Computed values

CaC2-type BaO2, [110] axis strained uniaxially by -0.75%
functional: HSE
computed Eg^dir: 3.805 eV
total energy per atom referenced to zero strain: 0.351 meV per atom
uniaxial stress (+ tensile, − compressive): -0.964 GPa